Calculated properties

Compound & Space group & System & Method & Remark & Surface energy σ [J m-2] \\
\hline
CaCeBiAuO$_{6}$ & P2/m & (210)-oriented surface & GGA-PBEsol & - & 0.58 \\
ordered MoTe$_{0.5}$S$_{3.5}$ & P1 & (010)-oriented surface & r2SCAN+rVV10 & - & 0.12 \\
Sc$_{2}$ZrO & Cmmm & (100)-oriented surface & r²SCAN & - & 1.30 \\
NaCuMn$_{2}$Se$_{3}$ & Cmcm & (111)-oriented surface & r²SCAN & - & 0.41 \\
Nb$_{2}$Fe$_{3}$Al & P6$_{3}$/mmc & (10$\bar{1}$1)-oriented surface & r²SCAN & - & 2.63 \\
Ta4Ir5As5 & I-4 & (110) surface & GGA-PBEsol & - & 1.82 \\
LiHoGe & P$\bar{6}$2m & (21$\bar{3}$1)-oriented surface & r²SCAN & - & 1.32 \\
CrAs & P6$_{3}$/mmc & (10$\bar{1}$1)-oriented surface & r²SCAN & - & 1.40 \\
CaB$_{3}$O$_{4}$(OH)$_{3}$ & P2$_{1}$/c & (011)-oriented surface & r²SCAN & - & 0.70 \\
Ti4CrMnInAl & R3m & (10-17) surface & r²SCAN & - & 1.95 \\
Hf$_{2}$Ni$_{9}$Sn & P4/mmm & (001)-oriented surface, no spin & GGA-PBEsol & - & 2.10 \\
MoMnRh$_{6}$ & P$\bar{6}$m2 & (20$\bar{2}$1)-oriented surface & r2SCAN+rVV10 & - & 2.84 \\
K$_{3}$TiTe$_{3}$ & Cmce & (001)-oriented surface & r2SCAN+rVV10 & - & 0.20 \\
Y$_{2}$Rh$_{3}$AuCd$_{2}$ & P$\bar{4}$m2 & (001)-oriented surface & r2SCAN+rVV10 & - & 1.56 \\
Sr$_{7}$Sc$_{6}$TiO$_{18}$ & R$\bar{3}$ & (11$\bar{2}$0)-oriented surface & r²SCAN & - & 1.17 \\
Sc$_{4}$CoPd$_{3}$Bi$_{4}$ & P$\bar{4}$3m & (110)-oriented surface & r2SCAN+rVV10 & - & 1.34 \\
LaPtAl & P$\bar{6}$m2 & (10$\bar{1}$3)-oriented surface & r²SCAN & - & 1.05 \\
KNa$_{2}$Sb & Pmmn & (111)-oriented surface & r²SCAN & perhaps lowered by a distortion & 0.31 \\
ZrNiAsH & P$\bar{6}$m2 & (11$\bar{2}$2)-oriented surface, no spin & r²SCAN & - & 1.02 \\
ScBe4C2N & R3m & (11-20) surface & r²SCAN & - & 2.21 \\
NaBi$_{2}$InSe$_{4}$ & R$\bar{3}$m & (0001)-oriented surface & r2SCAN+rVV10 & - & 0.30 \\
TlZn$_{2}$AuO$_{4}$ & R$\bar{3}$m & (10$\bar{1}$7)-oriented surface & r²SCAN & - & 0.84 \\
Zn$_{5}$MnO$_{5}$(OH)$_{6}$F & P3m1 & (10$\bar{1}$1)-oriented surface, no spin & r²SCAN & may be polar & 0.48 \\
BaMnSb2 & I4/mmm & (103) surface & r²SCAN & - & 0.54 \\